DFT results

Formula & System & Theory & Remark & Adiabatic IP (cation undergoes rearrangement) [eV] & Vertical electron affinity [eV] & Adiabatic EA with the anion optimized to a complex of weakly interacting fragments [eV] & VDE (fragmented anion, loosely held together) [eV] \\
\hline
gaseous CHClBrI & name: bromochloroiodomethane & r2SCAN-D4//ωB97X-D3(BJ) & not checked against measurements & 9.34 & 0.54 & 1.73 & 3.22 \\